Calculated properties

| Formula | Case | Functional | Remark | Formation energy from 0.5 rutile TiO2 and 0.5 rutile SnO2 [meV per formula unit] |
|---|---|---|---|---|
| a (101) superlattice of rutile TiO2 and SnO2 | 1 and 1 cation planes in turn, stress-free | DFT (PBEsol) | not checked against measurements | 122.3 |